DFT results

* SbAsTe2S (R3m): HSE06 with spin-orbit coupling linear coefficient of the conduction edge's spin splitting in HSE06 3.64 eV Å, overall share of the conduction edge's spins on one axis in HSE06 50 %, excess of the least direct gap over the band gap with spin-orbit coupling in HSE06 0.00 eV, overall share of the valence edge's spins on one axis in HSE06 50 %, valley splitting of the valence edge in HSE06 0.000 meV, share of Rashba's pattern in the conduction edge's spins in HSE06 100 %
* TlBaPbBiAsF5 (P3m1): HSE06 with spin-orbit coupling linear coefficient of the conduction edge's spin splitting in HSE06 2.51 eV Å, overall share of the conduction edge's spins on one axis in HSE06 50 %, excess of the least direct gap over the band gap with spin-orbit coupling in HSE06 0.00 eV, overall share of the valence edge's spins on one axis in HSE06 50 %, valley splitting of the valence edge in HSE06 0.000 meV, share of Rashba's pattern in the conduction edge's spins in HSE06 100 %